{"formula": "(2×2) adatom and rest-atom reconstruction of bare Si(111)", "case": "surface Si atom (bonded to 4 Si; 2.0 Å below the adsorbate-free surface's top heavy atom; one of 2 alike) beside reacted BCl3 (split into BCl2 (on Si) and Cl (on Si)), surface concentration Γ = 0.65 nm⁻²", "xc": "PBEsol ΔSCF on r2SCAN+rVV10 geometries", "remark": "its lab check passed, but had no case like this; the real surface's full reconstruction is left out; other products may be lower", "core-level Si 2p3/2 binding energy (from the vacuum level of the adsorbate-free surface, calibrated to one measured line) [eV]": 104.09, "core-level Si 2p3/2 binding-energy shift (relative to the substrate's own line) [eV]": -0.13}